First-principles data

interfacial Ge in the Mo(110)/Ti-TiN(111) coincidence interface (Ti-terminated TiN), one solute per 0.98 nm² of interface, lattice-matched at 14:13 surface cells with a 0.8° twist, mismatch strain of 0.2% and -2.7% taken up by TiN | r2SCAN (remark: not checked against measurements; an idealized interface, with no sites tried inside the TiN) | free-surface segregation energy, solute on the TiN fracture surface, referenced to a substitutional site in bulk molybdenum (negative if bound): -0.89 eV